At the transition-state theory on r²SCAN+rVV10 level, the reaction O-[C3H9Si]* + HfCl4 → O-HfCl3* + [C3H9Si]Cl at a full inhibitor layer of (dimethylamino)trimethylsilane (bound by SiMe3(NMe2) + H* → SiC3H9* + C2H7N; 3.4 per nm²) on Si(100)-(2×1) with one Si–OH and one Si–H per dimer and all Si–OH sites along the same edge of the row (at a gas pressure of 10 Pa, in a 1.18 nm² simulation cell) (remark: not checked against measurements; from a constrained structure, not a true saddle; the final products' energy is unknown; with estimated vibrations) shows a log10 of the net rate per site in s⁻¹ at 150 °C, for this reaction in the absence of competing ones of -37.8, a log10 of the net rate per site in s⁻¹ at 250 °C, for this reaction in the absence of competing ones of -30.8 and a log10 of the net rate per site in s⁻¹ at 350 °C, for this reaction in the absence of competing ones of -26.0.

According to transition-state theory on rev-vdW-DF2//r²SCAN+rVV10, the reaction MoO2Cl2 → MoO2Cl* + Cl* at a full inhibitor layer of aniline (bound by aniline + OH* → C6H6N* + H2O; 3.3 per nm²) on (0001)-oriented hexagonal La2O3 with a hydroxyl-terminated surface carrying 10.0 OH sites per nm² (at a gas pressure of 10 Pa, in a 1.20 nm² simulation cell) (remark: not checked against measurements; from a constrained structure, not a true saddle; other bonds change too; the constraint may raise the top; the product can fall back, so it assumes a further step that takes 1 s; the slab has a lower form; the surface has many forms, and lower ones may exist; with estimated vibrations) has a log10 of the net rate per site in s⁻¹ at 250 °C, for this reaction in the absence of competing ones of -4.6, a log10 of the net rate per site in s⁻¹ at 400 °C, for this reaction in the absence of competing ones of -6.5 and a log10 of the net rate per site in s⁻¹ at 550 °C, for this reaction in the absence of competing ones of -7.9.

At the transition-state theory on r²SCAN+rVV10 level, the reaction Cu(hfac)2 → C10HCuF12O4* + H* (by C-H scission; Cu(hfac)2 = bis(hexafluoroacetylacetonato)copper) on bare Ru(0001) (1.57 nm² cell, gas at 10 Pa) (remark: this method missed its lab check on sticking probabilities; assumes that the H is carried off; crowded by its periodic images; the adsorbed molecule has a nearly broken bond) shows a log10 of the net rate per site in s⁻¹ at 150 °C, for this reaction in the absence of competing ones of -3.6, a log10 of the net rate per site in s⁻¹ at 250 °C, for this reaction in the absence of competing ones of -0.3, a log10 of the net rate per site in s⁻¹ at 350 °C, for this reaction in the absence of competing ones of 1.9 and a log10 of the net rate per site in s⁻¹ at 450 °C, for this reaction in the absence of competing ones of 3.4.

At the transition-state theory on r²SCAN+rVV10 level, the reaction [C6H6N]* + Ru(EtCp)(dmpd) → dmpd* + [C6H6N]Ru(EtCp) (Ru(EtCp)(dmpd) = (2,4-dimethylpentadienyl)(ethylcyclopentadienyl)ruthenium) at a full inhibitor layer of aniline (bound by aniline → C6H6N* + ½ H2; 5.4 per nm²) on clean Cu(111) (at a gas pressure of 10 Pa, in a 1.48 nm² simulation cell) (remark: not checked against measurements; a surface atom is drawn up, over an unknown barrier; from a constrained structure, not a true saddle; the final products' energy is unknown; with estimated vibrations) shows a log10 of the net rate per site in s⁻¹ at 150 °C, for this reaction in the absence of competing ones of -44.7, a log10 of the net rate per site in s⁻¹ at 250 °C, for this reaction in the absence of competing ones of -36.4 and a log10 of the net rate per site in s⁻¹ at 350 °C, for this reaction in the absence of competing ones of -30.8.

At the transition-state theory on rev-vdW-DF2//r²SCAN+rVV10 level, the reaction [C6H5N]H* + Y(MeCp)3 → [C6H5N]Y(MeCp)2* + MeCpH (Y(MeCp)3 = tris(methylcyclopentadienyl)yttrium) at a full inhibitor layer of aniline (bound by aniline + OH* → C6H6N* + H2O; 4.2 per nm²), less one molecule per cell, on amorphous HfO2 with 6.7 OH/nm² (at a gas pressure of 10 Pa, in a 1.19 nm² simulation cell) (remark: not checked against measurements; an unconfirmed saddle; one patch of a glass that a learned potential made; the separated products may be too high; with estimated vibrations) shows a log10 of the net rate per site in s⁻¹ at 150 °C, for this reaction in the absence of competing ones of -20.5, a log10 of the net rate per site in s⁻¹ at 250 °C, for this reaction in the absence of competing ones of -17.2 and a log10 of the net rate per site in s⁻¹ at 350 °C, for this reaction in the absence of competing ones of -15.0.

According to transition-state theory on rev-vdW-DF2//r²SCAN+rVV10, the reaction RuCpEt(CO)2 → Ru(C5H5)(CO)2* + Et* (RuCpEt(CO)2 = dicarbonyl(cyclopentadienyl)(ethyl)ruthenium) on disordered RuO2 layer on Ru(0001), with 3.8 OH per nm² (a model of ruthenium's native oxide) (1.57 nm² cell, gas at 10 Pa) (remark: this method missed its lab check on sticking probabilities; its electronic state is in doubt; one patch of a glass that a learned potential made; the product can fall back, so it assumes a further step that takes 1 s; with estimated vibrations) has a log10 of the net rate per site in s⁻¹ at 150 °C, for this reaction in the absence of competing ones of -14.2, a log10 of the net rate per site in s⁻¹ at 250 °C, for this reaction in the absence of competing ones of -14.3, a log10 of the net rate per site in s⁻¹ at 350 °C, for this reaction in the absence of competing ones of -14.4 and a log10 of the net rate per site in s⁻¹ at 450 °C, for this reaction in the absence of competing ones of -14.4.

At the transition-state theory on r²SCAN+rVV10 level, the reaction Mo(PhEt)2 → C16H19Mo* + H* (by C-H scission; Mo(PhEt)2 = bis(ethylbenzene)molybdenum) on bare Co(0001) (1.47 nm² cell, gas at 10 Pa) (remark: this method missed its lab check on sticking probabilities; a higher saddle may lie on the way; a lower path may exist; a structure isn't fully relaxed; the adsorbed molecule has a nearly broken bond; with estimated vibrations) shows a log10 of the net rate per site in s⁻¹ at 150 °C, for this reaction in the absence of competing ones of 4.2, a log10 of the net rate per site in s⁻¹ at 250 °C, for this reaction in the absence of competing ones of 4.1, a log10 of the net rate per site in s⁻¹ at 350 °C, for this reaction in the absence of competing ones of 4.1 and a log10 of the net rate per site in s⁻¹ at 450 °C, for this reaction in the absence of competing ones of 4.0.

At the transition-state theory on rev-vdW-DF2//r²SCAN+rVV10 level, the reaction [C5H14NSi]* + Ru(tmm)(CO)3 → [C5H14NSi]Ru(tmm)(CO)2* + CO (Ru(tmm)(CO)3 = tricarbonyl(trimethylenemethane)ruthenium) at a full inhibitor layer of (dimethylamino)trimethylsilane (bound by SiMe3(NMe2) → SiC5H14N* + H*; 2.7 per nm²), less one molecule per cell, on clean (111) face of CoSi2 exposing a Si-Co-Si triple layer (at a gas pressure of 10 Pa, in a 1.10 nm² simulation cell) (remark: not checked against measurements; from a constrained structure, not a true saddle; the final products' energy is unknown; with estimated vibrations) shows a log10 of the net rate per site in s⁻¹ at 150 °C, for this reaction in the absence of competing ones of -30.3, a log10 of the net rate per site in s⁻¹ at 250 °C, for this reaction in the absence of competing ones of -25.1 and a log10 of the net rate per site in s⁻¹ at 350 °C, for this reaction in the absence of competing ones of -21.5.